ωB97M-V//ωB97X-D3(BJ) run on the gas-phase dissociation WF4Cl → WF4 + Cl (remark: not checked against measurements) finished: bond dissociation energy (BDE) at 0 K = 3.17 eV
r2SCAN+rVV10 run on W(110) (clean surface), HfCl4 adsorbed on a full inhibitor layer of CF3COOH (bound by CF3COOH → C2OF3* + O* + ½ H2; 3.4 per nm²), simulation cell cross-section 1.48 nm² (remark: not checked against measurements) finished: adsorption energy of the intact molecule, negative when bound = -1.26 eV